| Crystal | Space group | System | Functional | Remark | Result |
|---|---|---|---|---|---|
| the reaction CH3C(CH3)O* → CH3CCH3* + O* on Si-terminated C54-TiSi2(111) | - | - | rev-vdW-DF2 | - | TS C···O distance (bond cleavage) 2.12 angstrom; transition-state imaginary-mode wavenumber with immobile slab atoms, sign dropped 307 1/cm; Bader charge on the adsorbate in the transition state (net) -1.65 e; zero-point energy contribution to the forward activation barrier -0.07 eV |
| (001)Si/Si<sub>2</sub>N<sub>2</sub>O structure | - | N atom (bonded to 3 Si at 1.72 to 1.77 Å; 3.2 Å into the amorphous Si2N2O from the interface) in a stack | HSE06 ΔSCF | atoms' shifts narrowly missed their lab check; one small model of the interface | N 1s core-level shift with respect to the mean binding energy in the a-Si<sub>2</sub>N<sub>2</sub>O interior 0.00 eV |
| bulk MgF2 | P42/mnm | etch reaction MgF2(s) + Hacac(g) → MgF(acac)(g) + HF(g) | HSE06-D3(BJ)//r²SCAN+rVV10 | only r2SCAN+rVV10 has a lab check's verdict | energy of the overall reaction per atom removed 3.33 eV |
| Zr-substituted wurtzite Al<sub>0.75</sub>Sc<sub>0.25</sub>N (cation-site fraction 6.25%) with compensating cation vacancies (cation-site fraction 2.08%) | - | (0001) monodomain film, in-plane biaxial strain +2%, a single quasi-random Al<sub>32</sub>Sc<sub>12</sub>Zr<sub>3</sub>N<sub>48</sub> configuration | GGA-PBEsol | the same calculation in r2SCAN+rVV10 missed its lab check; functionals disagree widely | d<sub>33</sub>,f along the film normal 31.74 pm/V |
| amorphous In-Ga-Zn oxide (In:Ga:Zn = 2:1:2) | - | O atom (bonded to 1 In, 1 Ga and 1 Zn at 1.85 to 2.17 Å), defect-free, quenched sample 3 | r²SCAN | such values missed their lab check; a learned potential made the glass | nuclear quadrupole coupling constant C_Q of ¹⁷O 4.62 MHz; quadrupole asymmetry parameter η 0.37 |
| isolated Mg⁰–Fe⁰ atom pair | - | for the lowest-energy unrestricted determinant found | scalar-relativistic CCSD(T) | unlike r2SCAN's | net number of unpaired spins at a separation of 1 Å 0.00; net number of unpaired spins at a separation of 1.4 Å 4 |
| TaC | Fm-3m | interstitial N, most stable site, N next to 1 C, N taken from NH3 with release of H2 | RPBE on rescaled r²SCAN geometries | not checked against measurements | heat of solution without zero-point correction 5.09 eV; heat of solution with the ZPE correction calculated in r2SCAN 4.73 eV |
| gaseous SnMe3(OMe)⁻ | - | doublet, anion of: methoxotrimethyltin | ωB97X-D3(BJ) | the ion is at best metastable | ZPVE 3.959 eV |